First-principles data

the gas-phase dissociative ionization e⁻ + WO2Et2 → WO2Et⁺ + C2H5 + 2 e⁻ was studied in r2SCAN-D4//ωB97X-D3(BJ) (remark: not checked against measurements), where its thermodynamic energy threshold E_thr at 0 K equals 11.26 eV.

Within G₀W₀@r2SCAN + r2SCAN relaxation energies, a Ta interstitial in ordered Hf₀.₅Zr₀.₅O₂ (P1̄) (atomically ordered alloy) (remark: a lower state may be missing; spin-orbit coupling matters here, and is left out; less sure for a partly filled d or f shell; an unsure finite-size correction; the host's gap may be too narrow; not converged with the cell's size; not checked against measurements) is found to have a (+4/+5) thermodynamic transition level above the valence band edge of 2.23 eV and a (+3/+4) thermodynamic transition level above the valence band edge of 3.06 eV.

Butanal adsorbed on clean TiN(100) surface (supercell area of 1.16 nm²) was studied in RPBE//r2SCAN+rVV10 (remark: not checked against measurements), where its ΔE_ads for the molecularly adsorbed state (negative = stable) equals -0.15 eV.

the gas-phase formation of In(SiH₃)(CH₃)₂ and SiH₃CH₃ from In(CH₃)₃ and Si₂H₆ by silylation was studied in PBE0-D3(BJ)//ωB97X-D3(BJ) (remark: not checked against measurements), where its ΔH_rxn at 298 K equals -44.9 kJ mol⁻¹.

Within ωB97M-V/SMD//B3LYP-D4, the first intermediate of Si–O bond scission in Si(OSiH₃)₃-OSiH₃ (SiO₂ cluster model) by aqueous HF₂⁻ (3 further explicit waters, etchant at 1 mol/L, associative path; at this point: adduct) is found to have a Wiberg bond index of the Si–O bond to the leaving group of 0.52, an IAO charge on the central Si atom of 1.88 e, an IAO partial charge of the leaving oxygen atom of -1.00 e and a Si–F Wiberg index for the newly created bond of 0.46.

An O vacancy holding one H (charge +1) in amorphous indium gallium zinc oxide with an atomic ratio of In:Ga:Zn = 4:2:3 was studied in DFT-r2SCAN (remark: not checked against measurements; a learned potential made the glass; without the cell's charged background, about 0.2 eV higher per unit of positive charge; with the core hole its sign may differ; some sites include a lasting rearrangement of the glass), where its site-averaged initial-state chemical shift of the O 1s binding energy (mean for neighbouring O atoms up to 4 Å from the defect, relative to their own defect-free values, 18 defect sites) equals 0.13 eV, its initial-state O 1s binding energy shift (averaged over O atoms within 4 Å of the defect, relative to the same atoms in the defect-free structure, minimum of 18 sites) equals -0.11 eV and its maximum over 18 defect sites of the mean initial-state O 1s core-level binding-energy shift of O atoms within 4 Å of the defect, relative to the same atoms without the defect equals 0.22 eV.

Within scalar-relativistic MP2, a free pair of neutral tin and antimony atoms (lowest electronic state found, classical scattering, repulsive part of the potential, vs. center-of-mass energy) (remark: not checked against measurements) is found to have a MTCS at 100 eV of 5.52 Å² and a MTCS at 300 eV of 3.63 Å².

Within r2SCAN + T-matrix and Boltzmann transport, Mg on Ga's site in ZnInGaO4 (R3m) (ordered model, charge -1, no free-carrier scattering, 1e20 defects/cm³, averaged over directions) (remark: this method missed its lab check on dopants that give free carriers; the defect's scattering is probably a little low; the real, disordered material conducts heat much less well) is found to have a κph at T = 200 K of 40.8 W m-1 K-1, a κph at T = 400 K of 16.7 W m-1 K-1 and a κph at T = 600 K of 10.6 W m-1 K-1.

CH3C(CH2)NH2 adsorbed on Al/Ni-terminated NiAl(110) was studied in r2SCAN+rVV10//rev-vdW-DF2 (remark: the same calculation in rev-vdW-DF2 missed its lab check), where its E_ads (negative if bound) equals -1.00 eV and its reaction energy to form it from the gases CH₄, NH₃ and H₂ equals 2.64 eV.

Within rev-vdW-DF2, BHI₂ adsorbed on the Cu(111) surface (remark: this method missed its lab check on binding energies; some starts fell apart, so it may be short-lived) is found to have an adsorption free energy in the harmonic approximation at 200 °C and 10 Pa of 0.62 eV, an adsorption free energy in the harmonic approximation at 300 °C and 10 Pa of 0.87 eV and an adsorption free energy in the harmonic approximation at 400 °C and 10 Pa of 1.11 eV.

the gas-phase dissociative ionization e⁻ + IrCp(CO)(PF3) → Ir(CO)(PF3) + Cp⁺ + 2 e⁻ was studied in PBE0-D3(BJ)//ωB97X-D3(BJ) (remark: not checked against measurements), where its thermodynamic energy threshold E_thr at 0 K equals 12.57 eV.

the reaction Ru(acac)2(CO)2(g) + 2 BH3(g) → Ru(s) + 2 BH2OC(CH3)(CHC(CH3)(O))(g) + 1/4 Hacac(g) + 3/4 CO2(g) (Hacac: acetylacetone (enol), acac: acetylacetonate) was studied in r2SCAN+rVV10//rev-vdW-DF2 (remark: this method missed its lab check, putting depositions too far uphill), where its reaction energy without zero-point or thermal corrections equals -4.44 eV, its ΔG at 200 °C with each gas at 1 bar equals -4.11 eV, its ΔG at 300 °C with each gas at 1 bar equals -4.08 eV and its ΔG at 400 °C with each gas at 1 bar equals -4.06 eV.

Within r2SCAN on HSE06 geometries, Nb at the Hf position in monoclinic HfO₂ (P2₁/c) (charge -1, spin 1, about C1 symmetry, nucleus: Hf with 7 O at 2.05 to 2.26 Å, 3.39 Å from the atom with the most spin) (remark: hardly checked against measurements for such a metal; the isotropic part lacks core polarization) is found to have a Hf-177 isotropic HFCC of 2.95 MHz and a dipolar ¹⁷⁷Hf hyperfine coupling constant T (A∥ = a_iso + 2T) of -0.08 MHz.

the gas-phase addition Ta((CH3)3CN)(N(CH3)2)3 + BH3 → TaH(BH2NC(CH3)3)(N(CH3)2)3 was studied in ωB97M-V//ωB97X-D3(BJ), where its Eckart tunnelling factor κ at 100 °C for the highest TS equals 1, its Eckart tunnelling factor κ at 200 °C for the highest TS equals 1, its Eckart tunnelling factor κ at 300 °C for the highest TS equals 1 and its Eckart tunnelling factor κ at 400 °C for the highest TS equals 1.

Within ωB97M-V/SMD//B3LYP-D4, the reaction in which the OH⁻ anion in water splits the Si–N bond of Si(OH)-NH at one vertex of a Si₄(NH)₆ cage mimicking silicon nitride (all other vertices bearing H) (3 extra explicit H2O, [etchant] = 1 M, associative pathway) (remark: this method missed its lab check) is found to have an Eel(reactant complex) − Eel(separated reactants) of -92.6 kJ mol⁻¹, an E_elec rel. to isolated reactants (TS1, Si-O formation/H transfer) of -31.4 kJ mol⁻¹, a ΔE_elec of the intermediate (adduct) vs. separated reactants of -64.9 kJ mol⁻¹, an electronic energy change from the separated reactants to the second transition state, in which the Si–N bond is cleaved and 2 H transfers take place of -43.0 kJ mol⁻¹ and a product complex (PC) electronic energy relative to infinitely separated reactants of -166.7 kJ mol⁻¹.

H at an interstitial site in a-In₂O₃ (averaged over sites) was studied in HISS + transition-state theory with r2SCAN prefactors (remark: a learned potential made the glass; not checked against measurements), where its log10(k/s⁻¹) for the lowest-barrier proton transfer between O atoms at 100 °C, q = +1 equals 5.6, its log10(k/s⁻¹) for the lowest-barrier proton transfer between O atoms at 250 °C, q = +1 equals 7.7 and its log10(k/s⁻¹) for the lowest-barrier proton transfer between O atoms at 400 °C, q = +1 equals 8.8.

Within CCSD(T)//ωB97X-D3(BJ), MoO₂Cl₂ + AlH(CH₃)₂ → MoH(O)₂Cl + Al(CH₃)₂Cl (gas-phase ligand exchange) (remark: not checked against measurements; the saddle lies below the separated products; its basis overbinds saddles with such heavy atoms, so the barrier is probably too low) is found to have an enthalpy of activation at 298 K (singlet pathway, from separated reactants) of -78.8 kJ mol⁻¹.

Within transition-state theory on HSE06-D3(BJ)//r2SCAN+rVV10, the reaction GeH4(g) → GeH3* + H* (dissociative adsorption; GeH3 goes to the Al rest atom and H to the Al adatom) at an adatom and the nearest rest atom (bare Al and bare Al) on clean AlN(0001)-(2×2) with Al adatoms (surface supercell of 1.00 nm²) (remark: r2SCAN+rVV10 missed its lab check on barriers; one fragment hasn't reached its own site) is found to have a log10[k(1100 °C)/s⁻¹], starting from the adsorbed state of 11.5, a log10[k(1350 °C)/s⁻¹], starting from the adsorbed state of 11.7 and a log10[k(1600 °C)/s⁻¹], starting from the adsorbed state of 11.7.

Within transition-state theory with Eckart tunneling on ωB97M-V//ωB97X-D3(BJ) (ωB97X-V for some structures), the gas-phase reaction MoOCl4 + Si(OH)2(OSiH3)2 → Mo(OSi(OH)(OSiH3)2)(OH)Cl4 (second reactant: a molecular model of a geminal silanol; surface modeled: silica) (remark: not checked against measurements) is found to have a decadic logarithm of the reaction rate constant in cm³ per molecule per second at 100 °C in the high-pressure limit of -30.2, a decadic logarithm of the reaction rate constant in cm³ per molecule per second at 200 °C in the high-pressure limit of -27.4, a decadic logarithm of the reaction rate constant in cm³ per molecule per second at 300 °C in the high-pressure limit of -25.5 and a decadic logarithm of the reaction rate constant in cm³ per molecule per second at 400 °C in the high-pressure limit of -24.1.

gaseous Si(O)MeF⁻ (doublet, anion of: fluoro(methyl)oxosilicon) was studied in ωB97X-D3(BJ), where its Si–O distance equals 1.557 Å, its Si–C distance equals 1.915 Å, its Si–F distance equals 1.667 Å, its bond angle ∠(C–Si–F) equals 100 °, its bond angle ∠(C–Si–O) equals 116 ° and its bond angle ∠(F–Si–O) equals 116 °.

A pair made of a C interstitial and an O interstitial in 4H-SiC (P6₃mc) (4H polytype, charge +1, spin 1/2, about Cs symmetry, nucleus: Si with 4 C at 1.86 to 1.88 Å, 2.76 Å from the atom with the most spin, mean of 2 alike) was studied in DFT-HSE06, where its Voronoi atomic spin population ρ equals 0.037 electrons, its integrated s spin density inside the atomic PAW sphere equals 0.010 electrons, its Np↑ − Np↓ in the atom's PAW sphere equals 0.018 electrons and its integrated d spin density inside the atomic PAW sphere equals 0.003 electrons.

Within r2SCAN-D4/SMD//B3LYP-D4 with no outer waters, the aqueous conversion of [Zr(C2O4)(OH)2(H2O)3] (pentagonal bipyramidal, singlet, ligand bound by 2 carboxyl O) to [Zr(C2O4)(OH)2(H2O)2] (octahedral, singlet, ligand bound by 2 carboxyl O) (balanced by liquid water; ligand, in any protonation state: oxalate) (remark: not checked against measurements) is found to have a standard ΔG at 25 °C of 2.4 kJ mol⁻¹.

N in place of one Al atom 4.4 Å below the Al/Ir-terminated IrAl(110) surface (N relaxes off the site) was studied in r2SCAN+rVV10 on rescaled rev-vdW-DF2 geometries (remark: the same calculation in rev-vdW-DF2 missed its lab check on pure metals), where its N-on-Al defect formation energy E_f (chemical potentials: gas-phase NH₃ − 3/2 H₂ for N, elemental solid for Al) equals 6.48 eV.

Within r2SCAN molecular dynamics, the recoil ejection of Al from the surface of bare α-Al2O3(0001) (outermost surface Al, 3-fold coordinated to O, one run after a 16.96 eV kick straight out along the normal, lateral cell area 1.37 nm², 0 K) is found to have an E_kin,⊥ of the Al atom at 51.98 fs of 2.41 eV and an E_kin,⊥ of the Al atom at 63.35 fs of 1.92 eV.